First-principles data

r²SCAN predicts that ordered Zr₀.₅Ti₀.₅NbGe (space group Fmm2) (remark: doubtful: the k-mesh, or the interpolation on it, may be too coarse) has a lattice constant a of 5.397 Å and a lattice constant b of 5.408 Å.

r²SCAN predicts that As substituting for Sn in Ba2Sr3Ga5Sn (space group P-6m2) (1 in 4) has a lattice constant a of 5.839 Å, a lattice constant c of 10.65 Å, a mean distance from the doped site to its 5 nearest neighbours of 3.338 Å and a change in volume per atom of -1.140 %.

r²SCAN predicts that Au substituting for Cu (11-fold site) in BaCu8P4 (space group P-1) (1 in 16) has a lattice constant a of 3.884 Å, a lattice constant b of 7.453 Å, a lattice constant c of 7.487 Å, a mean distance from the doped site to its 11 nearest neighbours of 2.694 Å and a change in volume per atom of 2.343 %.

r²SCAN predicts that Ru on the Zr site in AlB2-type ZrB₂ (1 in 8) has a lattice constant a of 3.147 Å, a lattice constant c of 3.517 Å, a mean distance from the doped site to its 12 nearest neighbours of 2.514 Å and a change in volume per atom of -2.216 %.

HSE predicts that Na2Al2SSe3 (space group C2) has a lattice constant a of 11.48 Å, a lattice constant b of 6.533 Å and a lattice constant c of 6.455 Å.

r²SCAN gives Zn on the Ga site in BaPd₃Ga₄ (space group P4/mmm) (1 in 16) a lattice constant a of 4.385 Å, a lattice constant c of 8.299 Å, a mean distance from the doped site to its 9 nearest neighbours of 2.818 Å and a change in volume per atom of -0.197 %.

r²SCAN predicts that I on the Se site (site 1 of 3) in ordered Cd₀.₂₅Hg₀.₇₅Se (space group Pmn2₁) (1 in 16) has a lattice constant a of 8.819 Å, a lattice constant b of 7.674 Å, a lattice constant c of 7.144 Å, a mean distance from the doped site to its 4 nearest neighbours of 3.123 Å and a change in volume per atom of 2.688 %.

r²SCAN gives Al (space group I4/mmm) a lattice constant a of 2.812 Å and a lattice constant c of 4.026 Å.

r²SCAN predicts that Sn on the Bi site in Cs₂Rb₂HgBi₂ (space group R3̄m) (1 in 8) has a lattice constant a of 6.429 Å, a lattice constant c of 32.44 Å, a mean distance from the doped site to its nearest neighbour of 2.689 Å and a change in volume per atom of -0.015 %.

r²SCAN gives Sn substituting for Pb in La5Pb3Sb (space group P63/mcm) (16.7% Sn) a lattice constant a of 9.843 Å, a lattice constant c of 7.328 Å, a mean distance from the doped site to its 13 nearest neighbours of 3.778 Å and a change in volume per atom of -0.387 %.

r²SCAN gives As on the P site (next to 1 Ga and 3 In) in In₅GaP₆ (space group P2) (1 in 12) a lattice constant a of 5.849 Å, a lattice constant b of 5.851 Å, a lattice constant c of 9.235 Å, a mean distance from the doped site to its 4 nearest neighbours of 2.576 Å and a change in volume per atom of 0.863 %.

r²SCAN gives Rb on the Cs site in Cs₂CaCd₂Te₄ (space group P1̄) (1 in 8) a lattice constant a of 4.650 Å, a lattice constant b of 8.983 Å, a lattice constant c of 9.061 Å, a mean distance from the doped site to its 10 nearest neighbours of 4.009 Å and a change in volume per atom of -0.573 %.

r²SCAN predicts that Au substituting for Ru (site 1 of 2) in Hf5Ru3 (space group P4/mmm) (1 in 12) has a lattice constant a of 3.250 Å, a lattice constant c of 13.76 Å, a mean distance from the doped site to its 8 nearest neighbours of 2.865 Å and a change in volume per atom of 0.956 %.

GGA-PBEsol gives Fe substituting for Rh in HfRhCoIn (space group I-4m2) (1 in 8) (remark: doubtful) a lattice constant a of 4.454 Å, a lattice constant c of 6.253 Å, a mean distance from the doped site to its 8 nearest neighbours of 2.674 Å and a change in volume per atom of -0.909 %.

r²SCAN gives Bi on the Sb site in Sr₄SbTe₃ (space group Pm3̄m) (1 in 4) a lattice constant a of 6.718 Å, a mean distance from the doped site to its 6 nearest neighbours of 3.409 Å and a change in volume per atom of 0.280 %.

GGA-PBEsol gives a (110) film of CaMgAuIn (about 12 Å thick (on the ordered crystal's own axes)) a lattice constant a of 5.697 Å, a lattice constant b of 7.924 Å, a mean distance to the nearest neighbour of 2.788 Å and a height between the outermost atoms of 11.07 Å.